Computed values

* In₃AlO₆ [#146], Ge-for-In substitution (GeIn) (site 1 of 3), 1 in 12: r²SCAN calculated maximum bandgap in the neighbourhood of the Fermi energy 2.228 eV, calculated HOMO-LUMO energy gap ΔE_HL 0.000 eV
* titanium monosilicide, slab model of the (010) surface, about 9 Å thick: PBE calculated band-gap energy 0.00 eV
* α-cadmium sulfate(100) [#31], 13.2 Å film: HSE06@PBE calculated min. direct gap 4.915 eV
* Mn₂CoNiP₂ [#11]: PBEsol volume per atom 10.9 Å³ per atom
* PtNiGeSi [#11]: PBEsol volume per atom 14.1 Å³ per atom
* TaWTe₄ [#8], nanosheet, 2 layers: r²SCAN vacuum work function 4.99 eV
* NbMoGe4 [Pmc21], neutral Mo vacancy, 24-atom cell, from the pure elements: MACE-MPA-0 (machine-learned potential) energy of formation 1.56 eV
* Hf₂ZrC₃ [#10]: r²SCAN (remark: doubtful: it includes the strain energy of another functional's geometry) E_f -1.13 eV per atom